DFT results

crystal & system & functional & remark & result \\
\hline
H–Si(100)(2×1) with one Si–H bond per dimer atom & band of the bend of SiH bonded to three Si (6 modes per cell) at the reacting site before the step Si-H* + Si(nPr)Cl3 → Si-Si(nPr)Cl2* + HCl, A$_{cell}$ = 1.2 nm² & rev-vdW-DF2 & not checked against measurements & infrared intensity per cell for polarization perpendicular to the surface 0.7 km/mol \\
amorphous SiO$_2$ surface with 4.1 OH groups per nm² & band of the symmetric C-H stretch of CH3 bonded to C (2 modes per cell) at the reacting site after the step O-H* + Hf(NEtMe)4 → O-Hf(NEtMe)3* + HNEtMe, A$_{cell}$ = 1.5 nm² & r²SCAN+rVV10 & not checked against measurements; one small patch, and a learned potential made the glass; the product may have lower forms & infrared intensity per cell for polarization perpendicular to the surface 6.2 km/mol \\
β-Si$_3$N$_4$(0001) (NH$_2$: 6.0 nm⁻², NH: 6.0 nm⁻²) & band of the Si-N stretch of NH2 bonded to Si (mixed with the motion of the slab's own bonds; one mode per cell) at the reacting site after the step N-MoF5* + NH3 → N-MoF4(NH2)* + HF (earlier: MoF6 binds at N-H and loses F as HF; one surface proton had also moved), A$_{cell}$ = 1.5 nm² & PBEsol & not checked against measurements; the product may have lower forms; less sure, as it couples to atoms that were held; rough, from few k-points & in-plane IR intensity per cell (x + y) 110 km/mol \\